DFT results

amorphous Si3N4 with 4.3×10¹⁴ cm⁻² NH2 and 4.3×10¹⁴ cm⁻² NH, reaction Ru(tmm)(CO)3 → Ru(tmm)(CO)2* + CO (Ru(tmm)(CO)3 = tricarbonyl(trimethylenemethane)ruthenium) at a full inhibitor layer of 1,2,4-triazole (bound by triazole + NH2* → C2H2N3* + NH3; 3.4 per nm²), less one molecule per cell,, 10 Pa gas pressure, 1.16 nm² cell by transition-state theory on rev-vdW-DF2//r2SCAN+rVV10 (remark: not checked against measurements; its edge-sharing tetrahedra may be unusually reactive; one patch of a glass that a learned potential made; the slab has a lower form; with estimated vibrations) -> log10 of the net rate per site in s⁻¹, ignoring competing reactions (150 °C) -16.8, log10 of the net rate per site in s⁻¹, ignoring competing reactions (250 °C) -13.7, log10 of the net rate per site in s⁻¹, ignoring competing reactions (350 °C) -11.5
amorphous SiO2 with 4.1 OH/nm², reaction [C11H19O2]* + Ru(tmm)(CO)3 → [C11H19O2]Ru(tmm)(CO)2* + CO (Ru(tmm)(CO)3 = tricarbonyl(trimethylenemethane)ruthenium) at a full inhibitor layer of 2,2,6,6-tetramethyl-3,5-heptanedione (enol) (bound by Hthd + OH* → C11H19O2* + H2O; 1.4 per nm²), less one molecule per cell,, 10 Pa gas pressure, 1.45 nm² cell by transition-state theory on rev-vdW-DF2//r2SCAN+rVV10 (remark: not checked against measurements; from a constrained structure, not a true saddle; one patch of a glass that a learned potential made; the final products' energy is unknown; the slab has a lower form; with estimated vibrations) -> log10 of the net rate per site in s⁻¹, ignoring competing reactions (150 °C) -44.1, log10 of the net rate per site in s⁻¹, ignoring competing reactions (250 °C) -36.0, log10 of the net rate per site in s⁻¹, ignoring competing reactions (350 °C) -30.4
amorphous Al2O3 with 7.2 OH per nm², reaction [C6H4N3]* + Mo(CO)6 → [C6H4N3]Mo(CO)5* + CO at a full inhibitor layer of benzotriazole (bound by benzotriazole + OH* → C6H4N3* + H2O; 3.6 per nm²), less one molecule per cell,, 1.11 nm² cell, gas at 10 Pa by transition-state theory on optB88-vdW//r2SCAN+rVV10 (remark: not checked against measurements; an unconfirmed saddle; one patch of a glass that a learned potential made; the slab has a lower form; with estimated vibrations) -> log10 of the net rate per site in s⁻¹, ignoring competing reactions (150 °C) -7.2, log10 of the net rate per site in s⁻¹, ignoring competing reactions (250 °C) -5.9, log10 of the net rate per site in s⁻¹, ignoring competing reactions (350 °C) -4.9
clean (0001) facet of Ru, reaction Hf(NMe2)4 → C8H23HfN4* + H* (by C-H scission; Hf(NMe2)4 = tetrakis(dimethylamido)hafnium) at a full inhibitor layer of hexanethiol (bound by HexSH → C6H13S* + ½ H2; 5.7 per nm²), less one molecule per cell,, 10 Pa gas pressure, 1.57 nm² cell by transition-state theory on rev-vdW-DF2//r2SCAN+rVV10 (remark: not checked against measurements; from a constrained structure, not a true saddle; the final products' energy is unknown; with estimated vibrations) -> log10 of the net rate per site in s⁻¹, ignoring competing reactions (150 °C) -49.7, log10 of the net rate per site in s⁻¹, ignoring competing reactions (250 °C) -41.5, log10 of the net rate per site in s⁻¹, ignoring competing reactions (350 °C) -35.8
bare TiN(100) surface, reaction AlMe3 → C3H8Al* + H* (by C-H scission, on the surface's metal atoms; AlMe3 = trimethylaluminium), 10 Pa gas pressure, 1.16 nm² cell by transition-state theory on r2SCAN+rVV10 (remark: this method missed its lab check on sticking probabilities; assumes that the H is carried off) -> log10 of the net rate per site in s⁻¹, ignoring competing reactions (150 °C) -8.0, log10 of the net rate per site in s⁻¹, ignoring competing reactions (250 °C) -4.1, log10 of the net rate per site in s⁻¹, ignoring competing reactions (350 °C) -1.4, log10 of the net rate per site in s⁻¹, ignoring competing reactions (450 °C) -0.1
amorphous HfO2 with 6.7 OH per nm², reaction O-H* + Hf(NMe2)4 → O-Hf(NMe2)3* + HNMe2 (Hf(NMe2)4 = tetrakis(dimethylamido)hafnium) at a full inhibitor layer of ethanol (bound by EtOH + OH* → C2H5O* + H2O; 5.9 per nm²), less one molecule per cell,, 1.19 nm² cell, gas at 10 Pa by transition-state theory on optB88-vdW//r2SCAN+rVV10 (remark: not checked against measurements; an unconfirmed saddle; one patch of a glass that a learned potential made; the separated products may be too high; with estimated vibrations) -> log10 of the net rate per site in s⁻¹, ignoring competing reactions (150 °C) -5.4, log10 of the net rate per site in s⁻¹, ignoring competing reactions (250 °C) -5.4, log10 of the net rate per site in s⁻¹, ignoring competing reactions (350 °C) -5.7
clean (110) facet of Mo, reaction MoO2Br2 → MoO2Br* + Br* at a full inhibitor layer of bis(dimethylamino)dimethylsilane (bound by SiMe2(NMe2)2 → SiC6H17N2* + ½ H2; 2.0 per nm²), 10 Pa gas pressure, 1.54 nm² cell by transition-state theory on optB88-vdW//r2SCAN+rVV10 (remark: not checked against measurements; from a constrained structure, not a true saddle; the adsorbed precursor is ionized, so this holds only at about one per cell; the inhibitors move aside, over an unknown barrier; the rate leaves out the wait in a deeper state, so may be far too fast; the top may be a constrained point on the way into the layer; with estimated vibrations) -> log10 of the net rate per site in s⁻¹, ignoring competing reactions (250 °C) 4.1, log10 of the net rate per site in s⁻¹, ignoring competing reactions (400 °C) 4.1, log10 of the net rate per site in s⁻¹, ignoring competing reactions (550 °C) 4.0
clean (110) facet of W, reaction Si(nPr)(OMe)3 → Si(nPr)(OMe)2* + OMe* (Si(nPr)(OMe)3 = trimethoxy(propyl)silane), 10 Pa gas pressure, 1.13 nm² cell by transition-state theory on rev-vdW-DF2//r2SCAN+rVV10 (remark: this method missed its lab check on sticking probabilities; the adsorbed molecule has a nearly broken bond) -> log10 of the net rate per site in s⁻¹, ignoring competing reactions (150 °C) 4.3, log10 of the net rate per site in s⁻¹, ignoring competing reactions (250 °C) 4.3, log10 of the net rate per site in s⁻¹, ignoring competing reactions (350 °C) 4.1, log10 of the net rate per site in s⁻¹, ignoring competing reactions (450 °C) 1.7
clean (111) facet of Cu, reaction SiMe3(NMe2) → SiMe3* + NMe2* (SiMe3(NMe2) = (dimethylamino)trimethylsilane), 10 Pa gas pressure, 0.88 nm² cell by transition-state theory on optB88-vdW//r2SCAN+rVV10 (remark: r2SCAN+rVV10 missed its lab check on sticking probabilities; the product can fall back, so it assumes a further step that takes 1 s; with estimated vibrations) -> log10 of the net rate per site in s⁻¹, ignoring competing reactions (150 °C) -13.3, log10 of the net rate per site in s⁻¹, ignoring competing reactions (250 °C) -12.0, log10 of the net rate per site in s⁻¹, ignoring competing reactions (350 °C) -12.2, log10 of the net rate per site in s⁻¹, ignoring competing reactions (450 °C) -12.3